Computed values

[ensemble Monte Carlo (on r2SCAN's valleys corrected by HSE06)] MgSe3Zn2 (Cc, #9): mean electron velocity over the first 50 nm of travel (E = 100 kV/cm) = 2.79 10⁷ cm/s, electron drift velocity vd at E = 100 kV/cm = 1.11 10⁷ cm/s
[r2SCAN+U] Ca2FeO6Pd (P21/c, #14): ρ = 5.03 g/cm³, decomposition energy (negative if stable) = 42 meV atom⁻¹, density of states at the Fermi level = 0.52 per eV per atom
[r2SCAN+U] MnWO4 (manganese(II) tungstate) (P2/c, #13): mean sound velocity (Debye average) = 3.04 km s⁻¹, maximum sound velocity over all directions = 6.31 km s⁻¹, speed of the slowest acoustic mode in its slowest direction = 1.98 km s⁻¹, characteristic acoustic impedance of the polycrystalline material = 39.1 MRayl, minimum lattice thermal conductivity at 300 K (Cahill model) = 1.03 W/m-K
[DFT-HSE06] Li2MnCrO4 (C2/c): calculated band gap Eg = 3.3 eV
[DFT-r2SCAN] NaS3Sc2 (P63/mmc, #194): lowest of the three principal plasma energies = 1.00 eV, middle principal plasma frequency normalised by the highest = 1, solar absorption efficiency of a flat surface = 67 %, visible light transmission (VLT) at 10 nm film thickness = 88 %, −ε1/ε2 at 633 nm = 0.00, reflectance (633 nm) = 7 %
[ensemble Monte Carlo (on r2SCAN's valleys corrected by HSE06)] chalcopyrite MgP2Sn: mean electron velocity over the first 50 nm of travel (E = 100 kV/cm) = 1.51 10⁷ cm/s, electron drift velocity vd at E = 100 kV/cm = 0.71 10⁷ cm/s
[DFT-r2SCAN] NScZr3 (Pm-3m, #221): bulk modulus B = 128 GPa
[revTPSS] La6Si2Zn (Immm, #71): V/N = 29 A^3/atom
[DD-r2SCANH with spin-orbit coupling] Bi4O9Zn (P2/c, #13): calculated band gap Eg = 2.7 eV
[phonons alone in r2SCAN, at 300 K] Zr2SiAs3 (P-4m2): electron λ_mfp (300 K, r2SCAN, any SOC correction applied) = 7.6 nm, intrinsic (phonon-limited) resistivity ρe-ph at T = 300 K (r²SCAN plus SOC correction, if any) = 31.09 uOhm cm
[DFT-r2SCAN] Sc2CuSi2 (C2/m): V/N = 17 A^3/atom
[DFT-r2SCAN] AgGaS3Zn (I-42d, #122): ρ = 4.51 g/cm³, decomposition energy (negative if stable) = 17 meV atom⁻¹, energy of cohesion = 3.39 eV/atom
[DFT-r2SCAN] Mo2O6Sc (P21/c, #14): V/N = 11 A^3/atom
[r2SCAN+rVV10] Bi4S2Se (R-3m, #166): r2SCAN BTE mean free path Λ50 at 50% thermal conductivity accumulation at 300 K = 16.1 nm, Γ_4ph/Γ_total of heat-carrying phonons at 300 K (r2SCAN, BTE) = 14.2 %
[DFT-r2SCAN] chalcopyrite cadmium germanium diphosphide (I-42d, #122): G = 39 GPa, Young's modulus = 99 GPa
[r2SCAN+U] Ca2CoTaO6 (P21/c): calculated band gap Eg = 2.5 eV